DFT results

r²SCAN+D3(BJ) predicts that InGaSSe (Cm, no. 8) (-2.25% biaxial strain in the (001) plane, other dimensions held) has a strain energy E_s of 11.57 meV per atom and a half-trace of the in-plane stress tensor (compression negative) of -3.516 GPa.
PET-OMAD-S (machine-learned potential) predicts that chalcopyrite ZnGeSb₂ (+3% biaxial strain in the (001) plane, other dimensions held) has a strain energy E_s of 16.23 meV per atom and a half-trace of the in-plane stress tensor (compression negative) of 2.948 GPa.
r2SCAN meta-GGA predicts that chalcostibite CuSbS₂ (-0.5% biaxial strain in the (001) plane) has a strain energy E_s of 0.350 meV per atom and a half-trace of the in-plane stress tensor (compression negative) of -0.538 GPa.
HSE06 hybrid DFT gives In₄Al₂PSb₅ (P3m1, no. 156) (+3% biaxial strain in the (0001) plane) a strain energy E_s of 17.80 meV per atom and a half-trace of the in-plane stress tensor (compression negative) of 2.893 GPa.
WC gives CsI₂ (C2/m, no. 12) (+6.75% shear strain between [010] and [100]) a strain energy E_s of 1.810 meV per atom and a shear stress σ_s of 0.164 GPa.
SCAN+rVV10 predicts that Au₂AsPO₈ (C2, no. 5) (+1.2% uniaxial strain along [010]) (remark: doubtful: it relaxed to a cell whose proportions differ from the given one's by over 8%) has a strain energy E_s of -0.049 meV per atom and a uniaxial stress σ (positive in tension) of 0.100 GPa.
r2SCAN meta-GGA predicts that wurtzite-stannite MgCu₂SiSe₄ (+2.4% uniaxial strain along [010], other dimensions held) has a strain energy E_s of 3.735 meV per atom and a uniaxial stress σ (positive in tension) of 2.234 GPa.
DFT (PBEsol) gives Ge2N2O (Cmc21) (+2% uniaxial strain along [010]) a strain energy E_s of 2.426 meV per atom and a uniaxial stress σ (positive in tension) of 2.986 GPa.
r2SCAN meta-GGA gives AgZnAsO₄ (I4̄, no. 82) (+1.5% biaxial strain in the (001) plane, other dimensions held) a strain energy E_s of 2.869 meV per atom and a half-trace of the in-plane stress tensor (compression negative) of 2.042 GPa.
DFT (PBEsol) gives Al2BAs3 (P3m1) (-1% uniaxial strain along [0001]) a strain energy E_s of 1.091 meV per atom and a uniaxial stress σ (positive in tension) of -1.731 GPa.
r²SCAN+D3(BJ) predicts that HfS₃ (P2₁/m, no. 11) (-3% uniaxial strain along [010]) has a strain energy E_s of 10.03 meV per atom and a uniaxial stress σ (positive in tension) of -5.296 GPa.
DFT (PBEsol) gives Cs₂MgH₄ (I4/mmm, no. 139) (+2.4% biaxial strain in the (100) plane) a strain energy E_s of 2.253 meV per atom and a half-trace of the in-plane stress tensor (compression negative) of 0.754 GPa.
GFN1-xTB (tight binding) predicts that GaAl₅PAs₅ (P3m1, no. 156) (+2.4% biaxial strain in the (0001) plane) has a strain energy E_s of 10.54 meV per atom and a half-trace of the in-plane stress tensor (compression negative) of 3.050 GPa.
GFN1-xTB (tight binding) gives Al6PAs5 (C222) (+0.75% biaxial strain in the (001) plane) a strain energy E_s of 0.612 meV per atom and a half-trace of the in-plane stress tensor (compression negative) of 0.592 GPa.
OFR2 gives LaCu₂InO₄ (P3̄m1, no. 164) (+3% biaxial strain in the (0001) plane, other dimensions held) a strain energy E_s of 17.93 meV per atom and a half-trace of the in-plane stress tensor (compression negative) of 5.870 GPa.
SevenNet-0+D3(BJ) (machine-learned potential) gives ZnTiO₃ (Cmc2₁, no. 36) (-1.5% uniaxial strain along [010]) a strain energy E_s of 0.990 meV per atom and a uniaxial stress σ (positive in tension) of -1.995 GPa.